CdInPSe (R3m), Pd on In's site by the study of a defect (r2SCAN+rVV10, against HSE06's band edges) → defect formation energy E_f (EF at midgap, most favorable chemical potentials) 2.98 eV
CaCd4Te5 (P3m1) by r2SCAN+rVV10 → V/N 36 Å³/atom
ZnScAlO4 (Cmcm, no. 63) by DFT-HSE06 → calculated band gap 4.7 eV
Ta2V3Os (P6_3/mmc, no. 194), (0001) facet by learned potential, on a structure that it relaxed and DFT didn't → ML-potential ΔE_ads(CO) on the ML-relaxed, not DFT-relaxed, structure -2.74 eV
ZnBeSi2N4 (I-4, no. 82) by DFT-HSE06 → calculated direct band gap 4.97 eV, crystallographic density Dx 4.18 g/cm³, formation energy with respect to competing phases 58 meV per atom
TiSi2O6 (C2/c, no. 15), (111) facet by r2SCAN+rVV10 → γ_surf 1.4 J/m^2
MgCu2Ga3 (Immm, no. 71), (121) facet by DFT-r2SCAN → work function 4.3 eV
Hf5Ga3 (P6_3/mcm, no. 193), (10-11) facet by DFT-r2SCAN → work function 3.6 eV